We ran HSE on antimony adatom on free-standing single-layer phosphorene (remark: a charge is only barely stable; such values missed their lab check) and found that its acceptor ionization energy (1-/0) is 1.48 eV, its acceptor level (1-/0) below Ec is 0.11 eV and its ε(0/-1) vs. vacuum is -3.97 eV.

When a Cl interstitial defect (Clᵢ) in zircon-type ZrSiO₄ is calculated with r2SCAN with HSE06 band edges (remark: a lower state may be missing; an unsure finite-size correction; the host's gap may be too narrow), the transition level (3+/4+) above Ev is 0.55 eV, the transition level (3+/4+) below Ec is 5.90 eV, the transition level (1+/3+) above Ev is 1.55 eV and the transition level (1+/3+) below Ec is 4.90 eV.

When As adatom on free-standing monolayer 2H-MoS₂ is calculated with HSE (remark: the same atoms are lower as another defect; a charge is only barely stable; such values missed their lab check), the acceptor ionization energy (1-/0) is 2.16 eV, the acceptor level (1-/0) below Ec is 0.06 eV and the ε(0/-1) vs. vacuum is -4.21 eV.

When the Ga–vacancy complex (Ga_Hf–V_O) in HfZrO₄ (hafnium zirconate) (Pc) (O site, CN = 2 Hf + 1 Zr, ⟨d⟩ = 2.11 Å, M = 0 μB (q = -1) and 1 μB (q = -2)) is calculated with r²SCAN (remark: this method missed its lab check), the double acceptor level (2-/1-) above Ev is 4.27 eV and the double acceptor level (2-/1-) below Ec is 0.20 eV.

We ran HSE on Nb on Hf's site next to interstitial H in monoclinic HfO2 (P21/c) (net spin 0 μB at charge 0 and 1 μB at charge -1) and found that its acceptor ionization energy (1-/0) is 4.27 eV and its acceptor level (1-/0) below Ec is 1.45 eV.

When Re at the Si position (Re_Si) in 4H-carborundum (lowest-energy configuration for each charge state) is calculated with r²SCAN (remark: not checked against measurements), the acceptor ionization energy (1-/0) is 2.14 eV, the linear pressure coefficient of ε(0/-1) − E_VBM is 4 meV/GPa and the d[EC − ε(0/-1)]/dP is -2 meV/GPa.

When La on Hf's site next to N on O's site in HfSiO4 (I41/amd) (in its lowest form at each charge) is calculated with r²SCAN (remark: the pair may not be bound; not checked against measurements), the acceptor ionization energy (1-/0) is 1.30 eV, the linear pressure coefficient of ε(0/-1) − E_VBM is 0 meV/GPa and the d[EC − ε(0/-1)]/dP is 24 meV/GPa.

We ran HSE on a Cu interstitial defect (Cuᵢ) in corundum (aluminum(III) oxide) (total magnetization (μB): 1 for q = +2, 0 for q = +1) and found that its double donor level (1+/2+) above Ev is 2.83 eV and its double donor level (1+/2+) below Ec is 5.28 eV.

When the C–Ga complex (C_N–Ga_Al) in 2H-aluminium nitride (lowest-energy configuration for each charge state) is calculated with DD-r2SCAN (remark: not checked against measurements), the donor level (0/1+) above Ev is 1.16 eV, the linear pressure coefficient of ε(+1/0) − E_VBM is -5 meV/GPa and the d[EC − ε(+1/0)]/dP is 49 meV/GPa.

When the N–Sn complex (N_O–Sn_Ga) in β-gallium sesquioxide (C2/m) (lowest-energy configuration for each charge state) is calculated with HSE (remark: the pair may not be bound; not checked against measurements), the double donor level (1+/2+) above Ev is 1.17 eV, the linear pressure coefficient of ε(+2/+1) − E_VBM is -10 meV/GPa and the d[EC − ε(+2/+1)]/dP is 56 meV/GPa.

We ran DD-r2SCAN on Au at the Ga position (Au_Ga) in zinc-blende gallium monophosphide (F4̄3m) (lowest-energy configuration for each charge state) (remark: the spin is unsure; not checked against measurements) and found that its acceptor ionization energy (1-/0) is 0.62 eV, its linear pressure coefficient of ε(0/-1) − E_VBM is -1 meV/GPa and its d[EC − ε(0/-1)]/dP is -16 meV/GPa.

When a free-standing 2H-MoTe₂ monolayer containing C_Te next to V_Te in the opposite Te sublayer is calculated with HSE (remark: such values missed their lab check), the donor level (0/1+) above Ev is -0.04 eV, the donor ionization energy (0/1+) is 1.60 eV, the ε(+1/0) vs. vacuum is -5.25 eV, the acceptor ionization energy (1-/0) is 1.16 eV, the acceptor level (1-/0) below Ec is 0.41 eV and the ε(0/-1) vs. vacuum is -4.06 eV.

When Ag on Al's site in GaAl7N8 (Cm) (an ordered alloy, on the 2a site with 4 N neighbours at a mean 1.90 Å) is calculated with HSE (remark: less sure for a partly filled d or f shell; the host's gap may be too narrow), the donor level (0/1+) above Ev is 0.88 eV, the donor ionization energy (0/1+) is 4.35 eV, the acceptor ionization energy (1-/0) is 1.62 eV, the acceptor level (1-/0) below Ec is 3.61 eV, the double acceptor level (2-/1-) above Ev is 2.41 eV and the double acceptor level (2-/1-) below Ec is 2.82 eV.

When cobalt interstitial in amorphous ZrSiO₄ (lowest-energy site per supercell, averaged over supercells) is calculated with HSE06 on r2SCAN geometries (remark: not checked against measurements; a learned potential made the glass; this method may prefer other sites; charge or spin leaves the guest in some cells), the acceptor ionization energy (1-/0) is 5.02 eV.

When Mn at the Ge position (Mn_Ge) in alpha-quartz germanium(IV) oxide is calculated with DD-RSH-CAM (remark: less sure for a partly filled d or f shell; the carriers may be the host's own; a charge may not be stable; the host's gap may be too wide; this method missed its lab check), the transition level (1+/3+) above Ev is 1.35 eV and the transition level (1+/3+) below Ec is 7.03 eV.

We ran HSE on a N interstitial defect (Nᵢ) in orthorhombic lead(II) zirconate (remark: a lower state may be missing; the host's gap is unsure; the guest may have taken a host atom's site; this method missed its lab check) and found that its transition level (3-/1-) above Ev is 2.49 eV and its transition level (3-/1-) below Ec is 1.43 eV.

We ran HISS on N at the O position (N_O) in bixbyite diindium trioxide (total magnetization (μB): 0 for q = +5, 1 for q = +4) (remark: it has rearranged away from the named sites; an unsure charge correction; the same atoms are lower as another defect; the host itself traps this carrier about as well; this method missed its lab check) and found that its transition level (4+/5+) above Ev is 0.54 eV and its transition level (4+/5+) below Ec is 3.00 eV.

We ran DD-r2SCAN on the Ti–H complex (Ti_Si–Hᵢ) in β-trisilicon tetranitride (P6₃/m) (lowest-energy configuration for each charge state) (remark: not checked against measurements) and found that its donor level (0/1+) above Ev is 3.19 eV, its linear pressure coefficient of ε(+1/0) − E_VBM is 10 meV/GPa and its d[EC − ε(+1/0)]/dP is 4 meV/GPa.

We ran r2SCAN with HSE06 band edges on Rh at the Y position (Rh_Y) in rhombohedral yttrium oxide fluoride (remark: less sure for a partly filled d or f shell; the carriers may be the host's own; a charge may not be stable; the host's gap may be too narrow) and found that its triple donor level (2+/3+) above Ev is 0.36 eV, its triple donor level (2+/3+) below Ec is 6.28 eV, its triple acceptor level (3-/2-) above Ev is 5.73 eV and its triple acceptor level (3-/2-) below Ec is 0.91 eV.

We ran r²SCAN on the O-site N dopant in amorphous InGaZnO (In/Ga/Zn = 3/1/1) (oxygen position formerly bound to one zinc (1.92 Å) and two indium atoms (2.06, 2.08 Å)) (remark: a learned potential made the glass; not checked against measurements, and a related check on crystals missed; one site in one model; includes a lasting rearrangement of the glass) and found that its transition level (1-/1+) above Ev is 0.79 eV.

When Mg on Ga's site next to a vacancy of N in wurtzite GaN (P63mc) (net spin 0 μB at charge +2 and 1 μB at charge +1) is calculated with r²SCAN (remark: one charge is never the lowest (negative U); this method missed its lab check), the double donor level (1+/2+) above Ev is 0.22 eV and the double donor level (1+/2+) below Ec is 2.14 eV.

We ran DD-RSH-CAM on a B interstitial defect (Bᵢ) in GeAsSe (Pnna) (remark: a lower state may be missing; this method missed its lab check) and found that its transition level (3-/1-) above Ev is 2.10 eV and its transition level (3-/1-) below Ec is 0.36 eV.

We ran HSE on Mn at the Ga position (Mn_Ga) in Ga₇AlAs₈ (F4̄3m) (ordered alloy, Wyckoff position 4a, coordinated by 4 As at an average distance of 2.46 Å) (remark: spin-orbit coupling matters here, and is left out; may be too deep; less sure for a partly filled d or f shell; this method missed its lab check) and found that its acceptor ionization energy (1-/0) is 0.28 eV and its acceptor level (1-/0) below Ec is 1.20 eV.

When a Ti interstitial defect (Tiᵢ) in C-type lanthanum sesquioxide is calculated with HSE (remark: a lower state may be missing; less sure for a partly filled d or f shell; r2SCAN misplaces the host's 4f levels; the host's gap may be too narrow; this method missed its lab check), the transition level (3+/4+) above Ev is 3.06 eV, the transition level (3+/4+) below Ec is 1.88 eV, the triple donor level (2+/3+) above Ev is 3.54 eV, the triple donor level (2+/3+) below Ec is 1.40 eV, the double donor level (1+/2+) above Ev is 3.92 eV and the double donor level (1+/2+) below Ec is 1.02 eV.

When Au adatom, Se side, on free-standing monolayer Janus 2H-WSSe is calculated with HSE (remark: a charge is only barely stable; such values missed their lab check), the donor level (0/1+) above Ev is 0.12 eV, the donor ionization energy (0/1+) is 2.11 eV and the ε(+1/0) vs. vacuum is -5.69 eV.

When Sn on Ga's site next to a vacancy of Ga in InGaZnO4 (P2/m) (with its cations ordered, net spin 1 μB at charge -1 and 0 μB at charge -2) is calculated with r²SCAN (remark: one charge is never the lowest (negative U); this method missed its lab check), the double acceptor level (2-/1-) above Ev is 0.72 eV and the double acceptor level (2-/1-) below Ec is 1.07 eV.

We ran DD-r2SCAN on the C–Cl complex (C_Si–Clᵢ) in diamond cubic elemental silicon (Fd3̄m) (spin magnetic moments of 1 and 0 μB in charge states 0 and -1, respectively, metastable in charge state 0) (remark: it has rearranged away from the named sites) and found that its acceptor ionization energy (1-/0) is 1.01 eV and its acceptor level (1-/0) below Ec is 0.14 eV.

When Mo on Pb's site in tetragonal PbTiO3 (P4mm) is calculated with HSE (remark: less sure for a partly filled d or f shell; the host's gap is unsure), the double donor level (1+/2+) above Ev is 2.13 eV and the double donor level (1+/2+) below Ec is 0.99 eV.

When Er at the Mg position (Er_Mg) in MgZnSe₂ (P4̄m2) (atomically ordered alloy) is calculated with HSE06 + a hydrogenic model with r2SCAN's band mass (remark: the host's gap may be too narrow; this method missed its lab check; 4f levels left out), the donor level (0/1+) above Ev is 2.90 eV and the donor ionization energy (0/1+) is 0.04 eV.

When N_O in amorphous Ga-Zn oxide (Ga:Zn = 1:1) (at the position of a host O atom formerly bound to Ga (1.85 Å), Ga (1.86 Å) and Ga (1.87 Å)) is calculated with r²SCAN (remark: a learned potential made the glass; not checked against measurements, and a related check on crystals missed; one site in one model), the transition level (1-/1+) above Ev is 0.78 eV.

We ran r2SCAN with HSE06 band edges on W at the Al position (W_Al) in magnesium aluminium oxide spinel (Fd3̄m) (remark: spin-orbit coupling matters here, and is left out; less sure for a partly filled d or f shell; the host's gap may be too narrow) and found that its double donor level (1+/2+) above Ev is 2.95 eV, its double donor level (1+/2+) below Ec is 4.23 eV, its donor level (0/1+) above Ev is 4.05 eV, its donor ionization energy (0/1+) is 3.14 eV, its acceptor ionization energy (1-/0) is 6.69 eV and its acceptor level (1-/0) below Ec is 0.49 eV.

We ran DD-r2SCAN on the P–H complex (P_Si–Hᵢ) in quartz (silicon(IV) oxide) (P3₂21) (spin magnetic moments of 1 and 0 μB in charge states -1 and -2, respectively, metastable in charge state -2) (remark: one charge is never the lowest (negative U); the pair isn't bound at some charges) and found that its double acceptor level (2-/1-) above Ev is 9.49 eV and its double acceptor level (2-/1-) below Ec is 1.09 eV.